DFT results

Task: estimate the r2SCAN+rVV10 result for a surface Zn atom (bonded to 3 O, and to Cl of the adsorbate; 2.6 Å below the adsorbate-free surface's top heavy atom) beside reacted TiCl4 (split into Cl3Ti (on F, O and Zn) and Cl (on Zn)) on fluorinated wurtzite ZnO(10-10) with 11.9 F per nm² (coverage 0.75 × 10¹⁴ cm⁻²) (remark: the surface is metastable, as it has a lower form; other products may be lower).
Answer: smallest bond length d(Zn–O) 1.88 Å, Zn-O bond length (max) 1.97 Å and surface–adsorbate Zn–Cl bond length 2.48 Å